## Ta2ZnSn (Pmmm)
PBE results
density of states within about 0.2 eV of the Fermi level: 0.540 states/eV per atom

## Hf4TiSi5 (Immm)
WC results
density of states within about 0.2 eV of the Fermi level: 0.262 states/eV per atom

## AuGdSb2 (P4/nmm, tetragonal)
PBE results
density of states within about 0.2 eV of the Fermi level: 0.315 states/eV per atom
spin polarisation near the Fermi level: -8.36 %
largest spin moment on one atom: 7.069 μB

## Ir3Te5Se (Cm), +1.6% biaxial strain in the (010) plane, other dimensions held
PBE results
density of states within about 0.2 eV of the Fermi level: 0.210 states/eV per atom
energy relative to the unstrained cell: 7.725 meV/atom
mean in-plane stress, positive in tension: 3.145 GPa

## Pd3TaTi2Ge3 (Amm2, orthorhombic), (100)-plane biaxial strain: +1.5%
PBE results
density of states within about 0.2 eV of the Fermi level: 0.549 states/eV per atom
energy relative to the unstrained cell: 4.429 meV/atom
mean in-plane stress, positive in tension: 2.792 GPa

## Ta2PtNiSi4 (Pm)
MS2 results
density of states within about 0.2 eV of the Fermi level: 0.492 states/eV per atom

## HfPt4Si3 (Pm, monoclinic)
PBEsol results
density of states within about 0.2 eV of the Fermi level: 0.358 states/eV per atom

## CuTa (R-3m, rhombohedral)
PBE results
density of states within about 0.2 eV of the Fermi level: 0.763 states/eV per atom
mean Fermi velocity: 5.227 10⁵ m/s

## cubic ZrN
PBE results
density of states within about 0.2 eV of the Fermi level: 0.328 states/eV per atom
mean Fermi velocity: 10.29 10⁵ m/s

## Ti3HfSi4 (Pmmm, orthorhombic)
PBEsol results
density of states within about 0.2 eV of the Fermi level: 0.524 states/eV per atom

## NbSe2, isolated sheet, biaxially strained in plane by +1%
PBEsol results
density of states within about 0.2 eV of the Fermi level: 0.905 states/eV per atom
energy relative to the unstrained cell: 2.171 meV/atom
mean in-plane stress, positive in tension: 1.234 N/m

## MoRe (Pm-3m)
PW91 results
density of states within about 0.2 eV of the Fermi level: 0.986 states/eV per atom
mean Fermi velocity: 6.074 10⁵ m/s